[r²SCAN+U] Cu₂Au₂TiO₄ (space group P1̄, No. 2) (remark: the magnetic order is undecided): magnetization M = 0.04 Bohr magnetons per atom
[DFT (r2SCAN)] Al₃B (space group P3̄m1, No. 164): magnetization M = 0.00 Bohr magnetons per atom
[r²SCAN+rVV10] CuIn₃Te₅ (space group P3m1, No. 156): magnetization M = 0.00 Bohr magnetons per atom
[DFT (r2SCAN)] Nb₅Fe₃ (space group C2/m, No. 12): magnetization M = 0.00 Bohr magnetons per atom
[r²SCAN+rVV10] chalcopyrite CdGeAs2 (space group I-42d): magnetization M = 0.00 Bohr magnetons per atom
[DFT (r2SCAN)] CuGaSi₂N₄ (space group I4̄, No. 82): magnetization M = 0.00 Bohr magnetons per atom
[DFT (r2SCAN)] Ti₃C (space group P6₃/mmc, No. 194) (remark: the magnetic order is undecided): magnetization M = 0.00 Bohr magnetons per atom
[DFT (r2SCAN)] CoTi2WN5 (space group P3m1): magnetization M = 0.00 Bohr magnetons per atom
[DFT (r2SCAN)] AlSnF₇ (space group C222₁, No. 20): magnetization M = 0.00 Bohr magnetons per atom
[DFT (r2SCAN)] Y2HfSi (space group P4/nmm) (remark: the magnetic order is undecided): magnetization M = 0.00 Bohr magnetons per atom
[DFT (r2SCAN)] Ni₉N (space group P312, No. 149) (remark: the magnetic order is undecided): magnetization M = 0.43 Bohr magnetons per atom
[DFT (r2SCAN)] CaIn₂O₂ (space group P3̄m1, No. 164): magnetization M = 0.00 Bohr magnetons per atom
[DFT (r2SCAN)] inverse Heusler Mn₂RuGa: magnetization M = 0.00 Bohr magnetons per atom [observed: Mn2RuGa (C1b, F-43m): saturation moment per atom = 0.1 μB (cubic film)]
[DFT (r2SCAN)] Sr₃Y₂Sb₄ (space group P3̄m1, No. 164): magnetization M = 0.05 Bohr magnetons per atom
[DFT (r2SCAN)] Mn2Fe5GaN8 (space group Cmm2): magnetization M = 0.19 Bohr magnetons per atom
[r²SCAN+rVV10] GeC (space group Pmma, No. 51): magnetization M = 0.00 Bohr magnetons per atom
[DFT (r2SCAN)] Ag₂RhHfO₅ (space group P1, No. 1) (remark: the magnetic order is undecided): magnetization M = 0.09 Bohr magnetons per atom
[DFT (r2SCAN)] Sr₂ZrSe₄ (space group Cmmm, No. 65): magnetization M = 0.00 Bohr magnetons per atom
[DFT (r2SCAN)] AlNbO₃ (space group P321, No. 150): magnetization M = 0.00 Bohr magnetons per atom
[r²SCAN+rVV10] ZnInTe (space group Pc, No. 7): magnetization M = 0.00 Bohr magnetons per atom
[DFT (r2SCAN)] Cu₂MoO₆ (space group C2/m, No. 12) (remark: the magnetic order is undecided): magnetization M = 0.00 Bohr magnetons per atom
[r²SCAN+rVV10] ScCoNi₃As₄ (space group Pm, No. 6) (remark: the magnetic order is undecided): magnetization M = 0.20 Bohr magnetons per atom
[r²SCAN+rVV10] NaSrAuHgAs₂ (space group P3m1, No. 156): magnetization M = 0.00 Bohr magnetons per atom
[r²SCAN+rVV10] BiSc3O6 (space group P21/c): magnetization M = 0.00 Bohr magnetons per atom
[r²SCAN+rVV10] Ag₂Sn₂Te₃ (space group P2₁/c, No. 14): magnetization M = 0.00 Bohr magnetons per atom
[DFT (r2SCAN)] Mn₅AgGe₄ (space group P31m, No. 157) (remark: the magnetic order is undecided): magnetization M = 0.00 Bohr magnetons per atom
[DFT (r2SCAN)] Hf₂Zr₂CN₃ (space group R3̄m, No. 166): magnetization M = 0.00 Bohr magnetons per atom
[DFT (r2SCAN)] BaZrSnO5 (space group Amm2): magnetization M = 0.00 Bohr magnetons per atom
[DFT (r2SCAN)] PdF4 (space group Fdd2): magnetization M = 0.00 Bohr magnetons per atom
[DFT (r2SCAN)] BiTi₁₁N₁₁ (space group P4/nmm, No. 129): magnetization M = 0.00 Bohr magnetons per atom
[DFT (r2SCAN)] Hf4ZrC5 (space group I4/m): magnetization M = 0.00 Bohr magnetons per atom
[DFT (r2SCAN)] CuSc₂O₄ (space group P2₁/m, No. 11): magnetization M = 0.00 Bohr magnetons per atom